1. a free-standing (110) film of 4 cation layers cut from rutile (P42/mnm) TiO2, 2×1 cell, with 1 NH3 taken up on each face per 38 Å² cell: r²SCAN+rVV10 (remark: not checked against measurements; sensitive to the arrangement of H; the k-mesh can miss a band edge) ionisation energy (mean of both faces) 5.82 eV, electron affinity (mean of both faces) 3.36 eV, theoretical band gap (counting any surface states) 2.46 eV
2. Pca2_1 HfO2 (100) slab in vacuum (6 cation layers), polar axis c, with 1 × (O replaced by 2 Cl) on each face per 25 Å² cell: one-shot HSE06 on r²SCAN+rVV10 orbitals and geometries (remark: not checked against measurements; the k-mesh can miss a band edge) ionisation energy (mean of both faces) 8.94 eV, electron affinity (mean of both faces) 3.60 eV, theoretical band gap (counting any surface states) 5.34 eV